CaMnIn5 in P4/mmm, neutral In vacancy (12-fold site), 28-atom cell by PBEsol+DMFT → largest paramagnetic-state d-shell local moment at long times 3.236 μ_B, maximum equal-time d-shell moment 3.429 μ_B
orthorhombic Tl<sub>3</sub>Cd<sub>2</sub>I<sub>7</sub> in Pbam, orthorhombic by DFT (PBEsol) → formation enthalpy -0.75 eV per atom
monoclinic AcHO<sub>2</sub> in P2<sub>1</sub>, monoclinic by SevenNet-l3i5 (machine-learned potential) (remark: doubtful) → G<sub>VRH</sub> 34.33 GPa, aggregate Young's modulus Y (VRH) 87.98 GPa, ν<sub>VRH</sub> 0.281, longitudinal wave velocity of the polycrystalline aggregate 3.935 km/s, polycrystalline shear wave velocity 2.171 km/s, Debye temperature Θ<sub>D</sub> from the average sound velocity 293.2 K
Ti3Fe2Al in P4/mmm, (101) surface, 8.3 Å film by PET-OMat-S (machine-learned potential) → surface energy σ 2.19 J m⁻²